Computed values

When Pd5Hg in Cmmm (on the lattice of Pd5Zn) is calculated with HSE, the density of states within about 0.2 eV of the Fermi level is 0.633 states/eV per atom. When NbCo2Ni in P4/mmm is calculated with GGA-PBEsol, the density of states within about 0.2 eV of the Fermi level is 0.650 states/eV per atom, the mean Fermi velocity is 2.458 10⁵ m/s, the spin polarisation near the Fermi level is -52.71 %, the shear modulus (Hill average) is 131.9 GPa, the Young's modulus (Hill average) is 336.4 GPa and the elastic constant C11 is 385.3 GPa. We ran optB88-vdW on Ag2CdPbSe2Te2 in Fmm2 and found that its density of states within about 0.2 eV of the Fermi level is 0.264 states/eV per atom. We ran r²SCAN on IrPt in R-3m (in the unit cell of IrRh) and found that its density of states within about 0.2 eV of the Fermi level is 1.214 states/eV per atom and its mean Fermi velocity is 5.237 10⁵ m/s. We ran r²SCAN on Ga4PSb3 in Cm (-2.4% biaxial strain in the (001) plane) and found that its density of states within about 0.2 eV of the Fermi level is 0.015 states/eV per atom, its energy relative to the unstrained cell is 11.59 meV/atom and its mean in-plane stress, positive in tension is -3.021 GPa. We ran r²SCAN on hexagonal MoP (strained +1.5% in shear between [0001] and [11-20]) and found that its density of states within about 0.2 eV of the Fermi level is 0.376 states/eV per atom, its mean Fermi velocity is 6.361 10⁵ m/s, its Drude plasma energy (mean over directions) is 5.489 eV, its resistivity times mean free path, ρλ (mean over directions) is 11.53 10⁻¹⁶ Ω m², its energy relative to the unstrained cell is 1.744 meV/atom and its shear stress is 2.602 GPa. We ran r²SCAN on AuCu4Sn in F-43m and found that its density of states within about 0.2 eV of the Fermi level is 0.343 states/eV per atom. We ran MS-B86bl on NiInBi in P63mc and found that its density of states within about 0.2 eV of the Fermi level is 0.556 states/eV per atom. We ran OFR2 on Re2CoGa in F-43m (in the unit cell of Mn2CoGa) and found that its density of states within about 0.2 eV of the Fermi level is 0.339 states/eV per atom, its mean Fermi velocity is 3.577 10⁵ m/s, its spin polarisation near the Fermi level is 24.89 % and its largest spin moment on one atom is 1.309 μB. We ran vdW-DF on Mg2TiZn6 in P6/mmm and found that its density of states within about 0.2 eV of the Fermi level is 0.550 states/eV per atom. When Ru3As2 in P-3m1 is calculated with PBEsol+SOC, the density of states within about 0.2 eV of the Fermi level is 0.679 states/eV per atom. We ran optB88-vdW on HfTiTe4 in P2/m (under 1.5 GPa) and found that its density of states within about 0.2 eV of the Fermi level is 0.379 states/eV per atom. We ran GGA-PBEsol on VNi2Si3 in P-4m2 and found that its density of states within about 0.2 eV of the Fermi level is 0.713 states/eV per atom, its shear modulus (Hill average) is 70.90 GPa, its Young's modulus (Hill average) is 186.9 GPa, its elastic constant C11 is 289.7 GPa, its elastic constant C12 is 70.21 GPa and its elastic constant C13 is 140.4 GPa. We ran HSE on Hf2MoPt in Fm-3m and found that its density of states within about 0.2 eV of the Fermi level is 0.260 states/eV per atom and its mean Fermi velocity is 4.188 10⁵ m/s. When LuY3Ag2 in P4/mmm is calculated with AM05, the density of states within about 0.2 eV of the Fermi level is 0.952 states/eV per atom. We ran GGA-PBEsol on ZrTi2NbN4 in P4/mmm and found that its density of states within about 0.2 eV of the Fermi level is 0.403 states/eV per atom, its shear modulus (Hill average) is 174.9 GPa, its Young's modulus (Hill average) is 437.4 GPa, its elastic constant C11 is 518.9 GPa, its elastic constant C12 is 253.7 GPa and its elastic constant C13 is 113.8 GPa. When Ni6GeAs in P4/mmm (on the lattice of Ni6SnAs) is calculated with HSE, the density of states within about 0.2 eV of the Fermi level is 0.368 states/eV per atom. We ran LAK on ZrTiC in P-62m and found that its density of states within about 0.2 eV of the Fermi level is 0.490 states/eV per atom. We ran HSE on Lu5In in P4/mmm and found that its density of states within about 0.2 eV of the Fermi level is 1.107 states/eV per atom, its shear modulus (Hill average) is 15.27 GPa, its Young's modulus (Hill average) is 41.19 GPa, its elastic constant C11 is 77.52 GPa, its elastic constant C12 is 25.32 GPa and its elastic constant C13 is 37.65 GPa. When YZrLi2 in Fm-3m is calculated with AM05, the density of states within about 0.2 eV of the Fermi level is 1.390 states/eV per atom and the mean Fermi velocity is 2.271 10⁵ m/s. We ran DFT-LDA on HfTe in P63mc (remark: doubtful: the k-mesh, or the interpolation on it, may be too coarse) and found that its density of states within about 0.2 eV of the Fermi level is 0.622 states/eV per atom and its mean Fermi velocity is 1.677 10⁵ m/s. We ran OFR2 on HfNbMo2 in Pm and found that its density of states within about 0.2 eV of the Fermi level is 0.957 states/eV per atom and its mean Fermi velocity is 4.499 10⁵ m/s. We ran HSE on Zr2SiSb3 in P-4m2 and found that its density of states within about 0.2 eV of the Fermi level is 0.254 states/eV per atom. When RuIr7 in Fm-3m is calculated with SCAN (remark: doubtful), the density of states within about 0.2 eV of the Fermi level is 0.910 states/eV per atom.